Calculated properties

transition-state theory on r²SCAN+rVV10 gives the reaction O-H* + MoOCl4 → O-MoOCl3* + HCl on Cu2O(100) with 5.6 bridging OH/nm² (model of native copper oxide) (in-plane cell area 1.43 nm², pressure of the gas 10 Pa) (remark: this method missed its lab check on sticking probabilities; a spin crossing wasn't calculated; with estimated vibrations) a lg(k_rev/s⁻¹), T = 250 °C of 11.8 and a log10 of the probability of reaction per gas-surface collision at 250 °C of 0.0.
optB88-vdW//rev-vdW-DF2 predicts that the decomposition of surface-bound AlI2 to surface-bound AlI and iodine adatom on Mo(321) (remark: the same calculation in rev-vdW-DF2 missed its lab check; a bond is so stretched that an adsorbate may be little more than its pieces; no saddle, as the path falls straight to the products; the top lies below the separated reactants or products) has a top of the proposed energy profile, referenced to the adsorbed reactant of -0.08 eV.
r²SCAN+rVV10 predicts that tricarbonyl(trimethylenemethane)ruthenium adsorbed on a full inhibitor layer of ethanol (bound by EtOH + OH* → C2H5O* + H2O; 5.9 per nm²), less one molecule per cell, on amorphous HfO2 surface bearing 6.7 OH groups per nm² (slab cell with a surface area of 1.19 nm²) (remark: one patch of a glass that a learned potential made) has a minimum O(molecule)–Hf(surface) distance of 2.85 Å, a vertical distance of the precursor's Ru above the undisturbed layer's highest heavy atom of -0.4 Å and a Q_Bader(adsorbate) of -0.02 e.
B2GP-PLYP-D3(BJ)//ωB97X-D3(BJ) predicts that the gas-phase dissociation Cu(acac)(OH2) → Cu(acac) + H2O (acac: acetylacetonato) (remark: not checked against measurements) has a 0 K bond dissociation energy of 0.69 eV.
LAK on r²SCAN geometries predicts that a Zn atom (bonded to 4 O at 1.93 to 2.09 Å) (the higher in coupling of 2 such) in amorphous In-Ga-Zn oxide (In:Ga:Zn = 1:1:2) (defect-free, quenched sample 6) (remark: such values missed their lab check; a learned potential made the glass) has a ⁶⁷Zn quadrupolar coupling constant C_Q of 32.0 MHz.
transition-state theory on rev-vdW-DF2//r²SCAN+rVV10 gives the reaction HfCp2Me2 → Hf(C5H5)Me2* + C5H5* (HfCp2Me2 = bis(cyclopentadienyl)dimethylhafnium) on clean Ru(0001) (in-plane cell area 1.01 nm², pressure of the gas 10 Pa) (remark: this method missed its lab check on sticking probabilities; a higher saddle may lie on the way) a lg(k_rev/s⁻¹), T = 250 °C of -2.0 and a log10 of the probability of reaction per gas-surface collision at 250 °C of 0.0.
rev-vdW-DF2 predicts that SiH3SiH(a) → SiH3(a) + SiH(a) on the Si-terminated (111) surface of TiSi2 with the C54 structure (remark: this method missed its lab check; the saddle has no imaginary mode on a rigid slab) has a barrier height from the adsorbed reactant to the transition state of 0.30 eV.
DFT-HSE06 gives interstitial H near the interface of amorphous Al2O3 on amorphous InGaZn4O7 (2.2 Å into the amorphous InGaZn4O7 from interface 1, bonded to 1 O at charge +1, bonded to 2 Ga at charge -1) (remark: one site in one model; this method missed its lab check) a Fermi contact coupling of 1H at the atom carrying the most spin, charge state 0 of 1006.0 MHz.
PBEsol on HSE06 geometries gives a Si dangling bond (backed by three O) (charge 0; spin moment 1 μB; 5.9 Å into the amorphous SiO2 from the interface; nearest its centre are Si at 0.0 Å, O at 1.6 Å and O at 1.6 Å) in a stack of nitrided SiO2 on Si(001) (remark: atoms' shifts narrowly missed their lab check; one small model of the interface) a change in initial-state Si 2p binding energy caused by the defect at one atom 0.0 Å from its centre of 0.32 eV, a defect-induced O 1s core-level binding energy shift (initial-state approximation, mean of 3 atoms at 1.6 Å from the defect centre) of 0.12 eV, a change in initial-state Si 2p binding energy caused by the defect at one atom 2.9 Å from its centre of 0.03 eV, a change in initial-state Si 2p binding energy caused by the defect at one atom 3.1 Å from its centre of 0.02 eV, a change in initial-state Si 2p binding energy caused by the defect at one atom 3.2 Å from its centre of 0.01 eV and a change in initial-state O 1s binding energy caused by the defect at one atom 3.2 Å from its centre of 0.01 eV.
r²SCAN+rVV10 predicts that wurtzite Al0.67Sc0.33N with 6.25% Mg on the cation sublattice compensated by V_N on 2.08% of N sites (fully relaxed, single Al29Sc16Mg3N47 SQS, single domain) (remark: not checked against measurements) has a piezoelectric constant e33 of 2.67 C m⁻², a piezoelectric constant e31 of -0.68 C m⁻², a piezoelectric constant e15 of -0.26 C m⁻² and an effective thin-film piezoelectric coefficient e31,f of -2.52 C m⁻².
DFT-r2SCAN gives an O atom (bonded to 4 In; 3.64 Å from the defect) at an O vacancy (charge +2; the missing O was bonded to 1 In, 1 Ga and 1 Zn; nearest metals In at 2.1 Å, Ga at 2.3 Å, Zn at 2.4 Å, In at 3.0 Å and In at 3.4 Å) in amorphous InGaZnO4 (a-InGaZnO4) (remark: not checked against measurements; a learned potential made the glass; without the cell's charged background, about 0.2 eV higher per unit of positive charge; with the core hole its sign may differ) an initial-state chemical shift of the O 1s binding energy from its mean in the defect-free film of 0.52 eV and an O 1s binding energy shift without final-state effects, relative to the same atom in the absence of the defect of 0.10 eV.
one-shot HSE06 on r²SCAN+rVV10 orbitals and geometries gives brookite TiO2(100) (Pbca, free-standing slab, 6 cation layers) (hkl in the 9.2 × 5.4 × 5.1 Å cell setting, O → 2 F substitution at a coverage of 1 per 28 Å² on each surface) (remark: this method missed its lab check; the k-mesh can miss a band edge) a bulk-referenced ionization potential (average of the two surfaces) of 9.42 eV.